HfTiSiGe (Pm, #6); PET-OMat-S (machine-learned potential) (remark: without LO-TO splitting); highest zone-center phonon frequency: 363 cm-1
Ti4CN2 (I4/mmm, #139); r²SCAN; density of states within about 0.2 eV of the Fermi level: 0.586 states/eV per atom